Calculated properties

Crystal & Space group & System & Method & Remark & Result \\
\hline
Ge$_{3}$N$_{16}$Si$_{6}$Sn$_{3}$ & P1 & -0.75% isotropic strain within the (010) plane & PBEsol & - & E(ε) − E(0) 1.745 meV atom⁻¹; mean in-plane stress (negative in compression) -2.652 GPa \\
cobalt nickel silicide (CoNi$_{2}$Si$_{6}$) & I4/mmm & -1% isotropic strain within the (110) plane & GFN1-xTB (tight binding) & doubtful: it relaxed to a cell whose proportions differ from the given one's by over 8% & E(ε) − E(0) 0.788 meV atom⁻¹; mean in-plane stress (negative in compression) -0.820 GPa \\
CdZnS2 & P-4m2 & +1% biaxial strain in the (110) plane & SevenNet-l3i5 (machine-learned potential) & - & E(ε) − E(0) 0.828 meV atom⁻¹; mean in-plane stress (negative in compression) 0.573 GPa \\
Y-Pd compound Y$_{3}$Pd$_{4}$ & R$\bar{3}$ & uniaxial strain ε = +4.5% along [0001] & PET-MAD-S 1.6 (machine-learned potential) & - & E(ε) − E(0) 9.551 meV atom⁻¹; σ (uniaxial, tension positive) 3.188 GPa \\
Cu-Ni compound Cu$_{3}$Ni & I4/mmm & under uniaxial strain of +2% in the [100] direction, other dimensions fixed & PET-MAD-S 1.6 (machine-learned potential) & - & E(ε) − E(0) 2.771 meV atom⁻¹; σ (uniaxial, tension positive) 3.909 GPa \\
C$_{3}$GeSi$_{3}$Sn & Cm & uniaxial strain ε = +1% along [100] & PBEsol & - & E(ε) − E(0) 1.073 meV atom⁻¹; σ (uniaxial, tension positive) 2.579 GPa \\
tin oxide (SnO$_{2}$) & P6$_{3}$mc & +3% isotropic strain within the (0001) plane & CHGNet 0.3.0+D3(BJ) (machine-learned potential) & - & E(ε) − E(0) 18.64 meV atom⁻¹; mean in-plane stress (negative in compression) 7.602 GPa \\
Cd6S3SeTe2 & P3m1 & +3% biaxial strain in the (11-20) plane & LDA & - & E(ε) − E(0) 11.77 meV atom⁻¹; mean in-plane stress (negative in compression) 2.387 GPa \\
β-Ge3N4 & P63/m & +2% biaxial strain in the (0001) plane & PBE & - & E(ε) − E(0) 12.02 meV atom⁻¹; mean in-plane stress (negative in compression) 7.371 GPa \\
rocksalt NZr & Fm$\bar{3}$m & under uniaxial strain of +2.25% in the [001] direction, other dimensions fixed & PET-OMAD-S (machine-learned potential) & - & E(ε) − E(0) 8.881 meV atom⁻¹; σ (uniaxial, tension positive) 10.29 GPa \\
indium gallium aluminum arsenide (InGa$_{4}$AlAs$_{6}$) & P3m1 & uniaxial strain ε = -1% along [0001] & PBEsol & - & E(ε) − E(0) 1.031 meV atom⁻¹; σ (uniaxial, tension positive) -1.359 GPa \\
B$_{2}$InO$_{6}$Sc & R$\bar{3}$ & uniaxial strain ε = -2.4% along [1$\bar{1}$00] & PBEsol & - & E(ε) − E(0) 4.510 meV atom⁻¹; σ (uniaxial, tension positive) -5.606 GPa \\
FeLiO$_{4}$P & Pnma & -0.5% isotropic strain within the (001) plane & PET-OMat-S (machine-learned potential) & - & E(ε) − E(0) 0.321 meV atom⁻¹; mean in-plane stress (negative in compression) -0.968 GPa \\
γ-Li$_{3}$O$_{4}$V & - & under uniaxial strain of +3% in the [001] direction, other dimensions fixed & PET-OMAD-S+D3(BJ) (machine-learned potential) & - & E(ε) − E(0) 2.165 meV atom⁻¹; σ (uniaxial, tension positive) 2.247 GPa \\
Fe6CoNi & Amm2 & +1% biaxial strain in the (001) plane, other dimensions held & EAM (force field) & - & E(ε) − E(0) 2.820 meV atom⁻¹; mean in-plane stress (negative in compression) 3.809 GPa \\
C & - & sheet, -1% uniaxial strain in its plane, at right angles to a shortest lattice vector & AIREBO (force field) & - & E(ε) − E(0) 2.264 meV atom⁻¹; in-plane uniaxial stress (+ tensile, − compressive) -2.902 N/m \\
magnesium zinc oxide (Mg$_{2}$ZnO$_{3}$) & P$\bar{6}$m2 & uniaxial strain ε = +2.4% along [1$\bar{1}$00] & PBE & - & E(ε) − E(0) 1.975 meV atom⁻¹; σ (uniaxial, tension positive) 2.462 GPa \\
magnesium cadmium zinc oxide (Mg$_{2}$Cd$_{3}$Zn$_{3}$O$_{8}$) & P3m1 & uniaxial strain ε = +1.2% along [0001] & MACE-MPA-0 (machine-learned potential) & - & E(ε) − E(0) 0.709 meV atom⁻¹; σ (uniaxial, tension positive) 1.380 GPa \\
rock-salt MgSe & Fm-3m & +1.2% biaxial strain in the (111) plane & PBE+D4 & - & E(ε) − E(0) 2.620 meV atom⁻¹; mean in-plane stress (negative in compression) 1.649 GPa \\
lead niobium oxide (PbNbO$_{3}$) & Pm$\bar{3}$m & -3.6% isotropic strain within the (001) plane & PET-OMAD-S (machine-learned potential) & - & E(ε) − E(0) 44.27 meV atom⁻¹; mean in-plane stress (negative in compression) -16.19 GPa \\
Hf$_{3}$N$_{4}$O$_{6}$Zr$_{3}$ & Cm & +2.25% shear deformation between [001] and [100] & MACE-MPA-0 (machine-learned potential) & - & E(ε) − E(0) 1.686 meV atom⁻¹; shear stress 1.660 GPa \\
GeSi$_{7}$ & Cm & +2.4% isotropic strain within the (001) plane & PBEsol & - & E(ε) − E(0) 12.94 meV atom⁻¹; mean in-plane stress (negative in compression) 4.122 GPa \\
cadmium mercury zinc selenide (Cd$_{5}$HgZn$_{2}$Se$_{8}$) & P3m1 & uniaxial strain ε = -1% along [0001] & Stillinger-Weber (force field) & - & E(ε) − E(0) 0.659 meV atom⁻¹; σ (uniaxial, tension positive) -0.798 GPa \\
scandium indium nitride (Sc$_{3}$InN$_{4}$) & P$\bar{4}$3m & +0.5% isotropic strain within the (111) plane & PBE & - & E(ε) − E(0) 0.500 meV atom⁻¹; mean in-plane stress (negative in compression) 1.185 GPa \\